| Compound | Symmetry | Case | Theory | Remark | Result | measured |
|---|---|---|---|---|---|---|
| Al3 Co4 Fe1 | Im-3m | platinum on the iron site, 1 of 4 replaced | LDA | - | density of electronic states g(E) within roughly 0.4 eV on either side of the Fermi level 0.700 states/eV per atom; spin polarization near EF -2.13 %; total spin moment per cell 15.71 μ_B; highest spin moment of any atom 2.619 μ_B | - |
| As4 Ni1 Pt1 | P2_1/c | - | PET-OMat-S (machine-learned potential) | - | E_f -0.36 eV/atom | - |
| pyrite-type SnO2 | Pa-3 | (001) surface, 7.7 Å film | PBE+D3 | - | valence band maximum below the vacuum level 7.41 eV | SnO2 (P42/mnm): ionisation energy = 8.6 eV |
| Cu2 Ga1 O4 Sc1 | P-3m1 | - | PBE0 | - | calculated maximum gap around the Fermi energy 3.281 eV; calculated energy gap between occupied and unoccupied states 3.281 eV | - |
| (010) Cl6 Na3 Sc1 surface | P2_1/c | film thickness 3.6 Å | RPBE | - | calculated minimum direct band gap 2.145 eV | - |
| (010) Hf1 N3 Ti1 Zr1 surface | Imm2 | film thickness 9.0 Å | LDA | doubtful: it includes the strain energy of another functional's geometry | surface formation energy 1.92 J/m^2 | - |
| diamond-cubic Ge | Fd-3m | neutral Ge vacancy, 32-atom cell | PBE | - | highest spin moment of any atom 0.000 μ_B | - |
| corundum-type In2O3 | R-3c | (0001) surface, 9.7 Å film | HSE06 | - | valence band maximum below the vacuum level 7.55 eV | In2O3 (Ia-3): ionisation energy = 8.15 eV |
| SnGeO4 | Pmmm | - | MACE-MPA-0 (machine-learned potential) | - | Hill-averaged shear modulus GH 98.16 GPa; aggregate Young's modulus Y (VRH) 250.9 GPa; Poisson's ratio (Voigt–Reuss–Hill average) 0.278; aggregate compressional wave velocity VP 7.126 km/s; polycrystalline transverse sound velocity 3.951 km/s; Debye temperature from elastic constants 585.0 K | - |
| (11-20) Cd2 Hg1 S2 Se1 surface | P3m1 | film thickness 4.3 Å | BLYP | - | CBM depth below vacuum 3.47 eV | - |
| Au1 Ru7 | C2/m | pair in the close arrangement | TPSS | - | density of electronic states g(E) within roughly 0.4 eV on either side of the Fermi level 0.965 states/eV per atom | - |
| V2C | P-3m1 | (10-10) surface, 5.0 Å film | PBE | - | workfunction 2.83 eV | - |
| As5 Ga3 In2 | C2 | - | PBEsol | - | E_f -0.26 eV/atom | - |
| Ge1 Hf4 O16 Si1 Sn1 Ti1 | Pmmm | - | r2SCAN | doubtful: it includes the strain energy of another functional's geometry | energy of mixing ΔE_mix (reference states: Hf4Sn2SiGeO16 and Hf4Ti2SiGeO16, both in space group Pmmm) 6.082 meV/atom | - |
| Al1 Ga4 P5 | Imm2 | - | LDA | - | calculated band-gap energy 1.48 eV | - |
| Ga1 In1 O3 | R32 | - | PBEsol | - | calculated maximum gap around the Fermi energy 1.594 eV; calculated energy gap between occupied and unoccupied states 1.594 eV | Ga1 In1 O3 (β-Ga2O3 type, C2/m): band gap = 3.3 eV (approximate) |
| Bi2 S1 Sb2 Se1 Te4 | - | sheet | HSE06@PBE | - | CBM depth below vacuum 4.26 eV | - |
| S1 Se3 Sn2 | Pc | sheet, 1 ML | HSE06@PBE | - | calculated minimum direct band gap 1.652 eV | - |
| (11-20) Al1 In1 P1 Sb1 surface | P3m1 | film thickness 6.4 Å | PET-OMat-S (machine-learned potential) | - | surface formation energy 0.32 J/m^2 | - |
| Mo1 Se2 Te2 W1 | P3m1 | bismuth on the selenium site (site 1 of 4), 1 of 16 replaced | r2SCAN | doubtful: it includes the strain energy of another functional's geometry | substitutional energy 2.38 eV | - |
| (010) Al1 Nb1 surface | Cmmm | film thickness 19.3 Å | PBEsol | - | average nearest-neighbor distance ⟨dNN⟩ 2.769 Å; geometric slab thickness excluding atomic radii 17.10 Å; minimum interatomic distance 2.769 Å | - |
| N2 Nb1 Ti1 | P-6m2 | - | SevenNet-0 (machine-learned potential) | - | E_f -1.31 eV/atom | - |
| (11-20) Al1 N2 Y1 surface | R-3m | film thickness 6.4 Å | HSE06 | - | calculated band-gap energy 2.28 eV | - |
| MnP-type zirconium monotelluride | - | - | PBE | - | density of electronic states g(E) within roughly 0.2 eV on either side of the Fermi level 0.407 states/eV per atom | - |